Computed values

The band of the O-H stretch of hydrogen-bonded OH bonded to Ga and In (the higher in wavenumber of 2 such; one mode per cell) at the reacting site after the step O-H* + WF6 → O-WF5* + HF on amorphous InGaZnO4 surface carrying 6.9 × 10¹⁴ OH/cm² (A_cell = 1.2 nm²) was studied in GGA-PBEsol (remark: one small patch, and a learned potential made the glass; the product may have lower forms), where its mean length of the stretching bonds equals 0.985 Å.
Within r²SCAN, O on P's site at the Ga core of the Lomer edge dislocation in GaP (space group F-43m) (Burgers vector 1/2⟨110⟩, line along ⟨110⟩, glide plane (001), core structure: 5/7 ring, one defect per 15.4 Å of line) (remark: the crystal between the cell's cores is strongly sheared) is found to have a distance from O to its nearest atom (at the core, charge +1) of 1.92 Å, a Löwdin charge of O (at the core, charge +1) of -0.67 e, a distance of its best site from the core's centre (charge +1) of 3.7 Å and an excess Voronoi volume of its best site in the clean core (charge +1) of -6.3 %.
An O atom (bonded to 2 In and 2 Zn at 1.95 to 2.25 Å) in a-InGaZnO (In:Ga:Zn = 5:1:6) (pristine, quenched model 7) was studied in r2SCAN with semicore states (remark: such values missed their lab check; a learned potential made the glass), where its quadrupole coupling C_Q of ¹⁷O equals -1.98 MHz.
A Ga atom (bonded to 4 O; 3.17 Å from the defect) at an O vacancy holding one H (charge -1; as H on metal; the missing O was bonded to 2 Ga and 1 Zn; nearest metals Ga at 1.4 Å, Ga at 2.1 Å, Zn at 2.6 Å, Ga at 2.9 Å and Ga at 3.1 Å) in amorphous In-Ga-Zn oxide (In:Ga:Zn = 1:2:1) was studied in r²SCAN (remark: not checked against measurements; a learned potential made the glass; it may ionize in a larger cell; metals trap two of the electrons, and in HSE06 such forms are almost never as stable as charge +1; without the cell's charged background, about 0.2 eV higher per unit of positive charge; with the core hole its sign may differ), where its initial-state Ga 1s binding-energy shift (relative to its element's mean in the defect-free film) equals -0.13 eV and its initial-state Ga 1s binding-energy shift (relative to the same atom without the defect) equals -0.44 eV.
Within r²SCAN, a Ga atom (bonded to 4 O; 3.34 Å from the defect) at an O vacancy holding one H (charge -1; as H on metal; the missing O was bonded to 2 Ga and 2 Zn; nearest metals Ga at 1.8 Å, Zn at 2.1 Å, Zn at 2.1 Å, Ga at 2.4 Å and Ga at 3.3 Å) in amorphous Ga-Zn oxide (Ga:Zn = 2:1) (remark: such values missed their lab check; a learned potential made the glass; metals trap two of the electrons; includes a lasting rearrangement of the glass) is found to have a quadrupole coupling C_Q of ⁷¹Ga of 22.0 MHz and a field-gradient asymmetry η of 0.34.
Within ωB97M-V//ωB97X-D3(BJ), the gas-phase dissociation WCl5(NHtBu)⁻ → WCl4(NHtBu) + Cl⁻ (remark: not checked against measurements; far from the other functionals) is found to have a dissociation energy at 0 K of 2.15 eV.
Mg-site Pb in magnesium oxide (neutral charge state) was studied in HSE06 (partly with r2SCAN force constants) + T-matrix (remark: not checked against measurements), where its lowest resonant phonon-scattering frequency (sharp or broad, from the scattering phase shifts) equals 3.0 THz.
the PtF6 + Si → PtF5 + SiF reaction with all species adsorbed on Pt(111) was studied in optB88-vdW//rev-vdW-DF2 (remark: the same calculation in rev-vdW-DF2 missed its lab check; the saddle is only one stage's, and another may be higher; a lower minimum lies just before the saddle; DFT didn't follow the whole path; the top lies below the separated reactants or products), where its activation barrier from the separately adsorbed reactants equals -0.11 eV.
An unsupported (010) film with a thickness of 0.92 nm, made of dinickel silicide (space group Pnma) (5-atomic-layer-thick film) was studied in RPBE on rescaled r2SCAN geometries, where its density of states at the Fermi level equals 0.638 states/(eV atom).
A pair made of Hf-site In and Li at an interstitial site in baddeleyite-type hafnium oxide (charge -1, spin 1/2, about C1 symmetry, nucleus: Hf with 7 O at 2.08 to 2.24 Å, 3.23 Å from the atom with the most spin) was studied in HSE (remark: hardly checked against measurements for such a metal; this charge is never the stable one; the orbital term is left out, and may be large; the isotropic part lacks core polarization), where its isotropic ¹⁷⁷Hf hyperfine coupling a equals -19.0 MHz and its axial ¹⁷⁷Hf hyperfine coupling b (A∥ = a + 2b) equals 5.26 MHz.
Within PBEsol ΔSCF on r2SCAN+rVV10 geometries, a surface F atom (bonded to Si, and to Al of the adsorbate; level with the adsorbate-free surface's top heavy atom) beside intact adsorbed AlEt3 on β-Si3N4(0001) with 6.0 F and 6.0 NH per nm² (at a coverage of 0.67/nm²) (remark: its lab check passed, but had no case like this; at best metastable, as a reacted form is lower) is found to have a core-level F 1s binding energy (from the vacuum level of the adsorbate-free surface, calibrated to one measured line) of 692.37 eV.
antipolar o-Hf0.5Zr0.5O2 (Pbca) with 3.12% Sr cation substitution compensated by 1.56% vacancies on the O sublattice (polar-phase (001) in-plane lattice, ε_∥ = -2%, this phase in its lowest-energy epitaxial orientation, single quasirandom Zr16Hf15SrO63 supercell) was studied in r²SCAN (remark: not checked against measurements), where its shortest edge of the pseudocubic cell equals 4.956 Å, its middle edge of the pseudocubic cell equals 5.172 Å and its longest edge of the pseudocubic cell equals 5.278 Å.
Within DD-PBE0 on HSE06 geometries, a pair made of Zr-site La and an O vacancy in m-zirconia (charge 0, spin 1/2, on the O site with 3 Zr at a mean 2.09 Å, about C1 symmetry, nucleus: Zr with 6 O at 2.07 to 2.17 Å, 3.6 Å from the atom with the most spin) (remark: hardly checked against measurements for such a metal; much of the isotropic part may be the PAW potential's error; the isotropic part is numerically unsure by about 3 MHz; the orbital term is left out, and may be large; the isotropic part lacks core polarization) is found to have an isotropic ⁹¹Zr hyperfine coupling a of -82.1 MHz.
Within r²SCAN, Al on Zn's site next to a vacancy of Zn in wurtzite ZnO (space group P63mc) (charge -1, C1 symmetry, local vibrational mode: the highest of 7 found about its light atoms, mainly a stretch of O-Al) (remark: its lab check passed, but had no case like this; the defect has a further local mode, which wasn't calculated) is found to have a harmonic wavenumber of 806 cm-1 and a harmonic wavenumber (¹⁸O in place of ¹⁶O at an O 1.73 Å from the defect's Al) of 779 cm-1.
Within r2SCAN with semicore states, an In atom (bonded to 6 O at 2.07 to 2.57 Å) in amorphous In-Zn oxide (In:Zn = 2:1) (defect-free, quenched sample 4) (remark: such values missed their lab check, which had only other elements; a learned potential made the glass; the sign means little, as η is near 1) is found to have a quadrupole coupling C_Q of ¹¹⁵In of 184 MHz.
Within ωB97X-D3(BJ), an intermediate of the gas-phase silylation Ti(N(CH3)2)4 + SiH2Cl2 → Ti(N(CH3)2)3(SiHCl2) + HN(CH3)2 (spin singlet, having only the reactant's Ti-N and the product's H-N among the reacting bonds) is found to have a H-N distance (bond that the reaction forms) of 1.08 Å and a H-N Mayer bond order (bond that the reaction forms) of 0.71.
Au on Ti's site in amorphous TiN (mean over sites) was studied in r²SCAN (remark: not checked against measurements; a learned potential made the glass; some hops differ from the host atom's; some hops don't start from their lowest state; only 2 sites gave a value; sites were chosen for an easy hop of the host's atom), where its binding energy to a neighbouring Ti vacancy (positive if they attract) equals -0.17 eV.
Within r2SCAN with semicore states, a Zn atom (bonded to 4 O at 1.98 to 2.02 Å) in amorphous oxide of In and Zn in the atomic ratio 1:2 (pristine, quenched model 3) (remark: such values missed their lab check; a learned potential made the glass) is found to have a quadrupole coupling C_Q of ⁶⁷Zn of 44.6 MHz.
Within PBEsol on r2SCAN geometries, an interstitial Tl atom in porous organosilicate glass (SiCOH) with two methyls per three Si atoms (ensemble mean over amorphous models, lowest-energy site in each) (remark: not checked against measurements; the glass is a bond-switching model) is found to have a transition level above valence band (+1/0) of 4.14 eV.
Within HSE06 ΔSCF on r2SCAN+rVV10 geometries, a surface Ga atom (bonded to 3 O, and to N of the adsorbate; 0.1 Å above the adsorbate-free surface's top heavy atom) beside reacted SiH(NMe2)3 (split into C4H12N2Si (on Ga and O), H (on Ga) and C2H6N (on Ga)) on bare (010) β-Ga2O3 (at a coverage of 0.73/nm²) (remark: its lab check passed, but had no case like this; the surface is metastable, as it has a lower form; other products may be lower) is found to have a core-level Ga 2p3/2 binding-energy shift (relative to the substrate's own line) of -0.43 eV.
polar orthorhombic (Pca21) Hf0.5Zr0.5O2 with Al on 6.25% of the cation sites and Cl on 3.12% of the anion sites (stress-free, one quasi-random Hf15Zr15Al2O62Cl2 cell, uniform polarization reversal with oxygen crossing the cation planes, through Pbcm) was studied in r2SCAN+rVV10 (remark: not checked against measurements), where its switching barrier equals 132.3 meV per formula unit, its energy of the reversed state relative to the start, with the dopants left in place equals 0.5 meV per formula unit and its spontaneous polarization (half the charge switched along c) equals 73.7 μC/cm².
Within optB88-vdW//rev-vdW-DF2, the reaction Ru(cymene)(tmm)* → Ru(cyclo[C(C(CH3)2)CHCHC(CH3)CHCH])(tmm)* + H* on Ru(0001) precovered with 7.5 O per nm² (1.59 nm² cell, cymene: p-cymene, tmm: trimethylenemethane) (remark: the same calculation in rev-vdW-DF2 missed its lab check on clean surfaces' barriers; the barrier may be too high, as the path starts above the reactants' lowest state; any barrier to entering the layer is left out) is found to have an energy of the transition state relative to the gas-phase reactant of -0.29 eV.
SiH2I2* → SiHI2* + H* on NiSi2(111), Si-terminated, 7.8 CO nm⁻² precoverage (lateral cell area: 1.15 nm²) was studied in r2SCAN+rVV10//rev-vdW-DF2 (remark: the same calculation in rev-vdW-DF2 missed its lab check on clean surfaces' barriers; the layer has a lower arrangement that the search missed; the surface itself rearranges; counts from the reactant's rearranged layer; the top may be too high, as its layer is in a higher form than the reactant's; the layer is metastable; it binds differently on the clean surface), where its energy of the transition state less that on the clean surface, both relative to the gas equals 0.29 eV.
Within GGA-PBEsol, 4-atom Ti cluster on the Ag(111) surface (unreacted on the surface) (remark: the same calculation in r2SCAN+rVV10 missed its lab check) is found to have an energy of the heaped or upright form less the flat-lying form of 0.47 eV.
Within r²SCAN, in-plane migration of the substitutional Ni plus Ru-site vacancy pair along the Σ3 (111)[1-10] symmetric tilt boundary of RuAl with the CsCl structure (remark: not checked against measurements) is found to have a migration barrier (along [1-10]) of 2.35 eV, a migration barrier (along [11-2]) of 2.35 eV, a migration barrier in the easiest direction minus the bulk's of 0.19 eV and a migration barrier in the easiest direction minus the bulk's, plus the segregation energy of -0.59 eV.
An unsupported (111) film with a thickness of 0.87 nm, made of titanium disilicide (space group Fddd) (a < b < c setting, 14 atomic layers, Si-terminated on both faces with the cut 0.28 Å above the next Si layer, ordered F adlayer of 4.4 atoms/nm² on the top face) was studied in r²SCAN (remark: not checked against measurements; for the clean film: partly reconstructed from the ideal cut), where its adsorption energy per F atom (against ½ F2, negative if bound, without zero-point energy) equals -4.08 eV.
Within HSE06 on r2SCAN geometries, an O atom (bonded to 1 In and 2 Ga; 2.55 Å from the defect) at interstitial H (charge -1; as H on metal; nearest metals Ga at 1.5 Å, Ga at 2.3 Å, Ga at 2.9 Å, Ga at 3.3 Å and In at 3.4 Å) in amorphous oxide of In and Ga in the atomic ratio 1:5 (remark: such values missed their lab check; a learned potential made the glass; usually not the lowest form at this charge) is found to have a quadrupole coupling C_Q of ¹⁷O of 5.08 MHz.
Within RPBE//rev-vdW-DF2, the reaction Cu(hfac)(cod)(g) + 3/2 Al(CH3)2Cl(g) + 7/3 H2(g) → CuAl(s) + 1/2 AlCl3(g) + cod(g) + 7/3 C2H2(g) + 2 CO(g) + 4/3 CH3(g) + 6 HF(g) (cod: 1,5-cyclooctadiene, hfac: hexafluoroacetylacetonate) (remark: this method missed its lab check, putting depositions too far uphill) is found to have an electronic reaction energy of 5.34 eV, a reaction free energy with each gas at 1 bar (200 °C) of -1.07 eV, a reaction free energy with each gas at 1 bar (300 °C) of -2.34 eV and a reaction free energy with each gas at 1 bar (400 °C) of -3.60 eV.
Within r²SCAN, silicon (space group P6_3/mmc) (hexagonal-diamond structure, in tension along [10-10], other stresses relaxed) is found to have a distance between the Si-Si neighbours that the load stretches most (at 12.5% tensile strain) of 2.542 Å, a distance between the Si-Si neighbours that the load stretches most (at 15% tensile strain) of 2.589 Å, a distance between the Si-Si neighbours that the load stretches most (at 17.5% tensile strain) of 2.641 Å, a distance between the Si-Si neighbours that the load stretches most (at 20% tensile strain) of 2.689 Å, a distance between the Si-Si neighbours that the load stretches most (at 22.5% tensile strain) of 2.729 Å and a distance between the Si-Si neighbours that the load stretches most (at 25% tensile strain) of 2.777 Å.
a bilayer of GaSe-type Ga2SSe (Se-Ga-Ga-S from the bottom) on GaSe in AbbA CaaC stacking (site order bottom to top, uppercase = anion, coherently strained layers) was studied in HSE06-D3(BJ) on r2SCAN+rVV10 geometries (remark: not checked against measurements), where its electrostatic potential step (vacuum above minus below) equals -200.1 mV.
Within HSE, I on Te's site in zinc-blende CdTe (space group F-43m) (remark: this method missed its lab check) is found to have a highest stable charge of 1 e and a lowest stable charge of 0.00 e.
Al-site Pt in α-alumina (charge -1, spin 1, about C3 symmetry, nucleus: Al with 6 O at 1.84 to 2.01 Å, 2.81 Å from the atom with the most spin, mean of 3 alike) was studied in PBEsol on HSE06 geometries (remark: the isotropic part lacks core polarization), where its isotropic ²⁷Al hyperfine coupling a equals -3.12 MHz and its axial ²⁷Al hyperfine coupling b (A∥ = a + 2b) equals 0.62 MHz.